compound; symmetry; system; theory; relative energy taking the Pm atomic ordering with 100% unlike-species pairs as zero [meV atom⁻¹]
monoclinic ordered In0.5Ga0.5Te0.5S0.5; Cm, No. 8; Cm order with 50% unlike pairs; r²SCAN+D3(BJ); 33.48